Simulation summary

When an unsupported 6-cation-layer ZrO2 (-111) slab cleaved from the monoclinic P21/c phase (clean, 1 Ce-for-Zr substitution per surface cell of 44 Å², dopants in the outermost cation layer) is calculated with one-shot HSE06 on r2SCAN+rVV10 orbitals and geometries (remark: not checked against measurements), the E_sol per Ce (fluorite CeO2 → monoclinic ZrO2) is -0.209 eV per Ce. We ran r2SCAN on r2SCAN+rVV10 geometries on a freestanding rutile-type TiO2 (P42/mnm) nanosheet with (110) faces and a thickness of 6 cation layers (2×1 cell, bare, 1 Ce_Ti per 38 Å² cell, dopants in the outermost cation layer) (remark: not checked against measurements) and found that its solution energy (taking up fluorite CeO2 and giving off rutile TiO2) is 1.417 eV per Ce and its dopant-induced shift in the vacuum-level step ΔE_vac (dopant side minus far side) is -1.78 eV.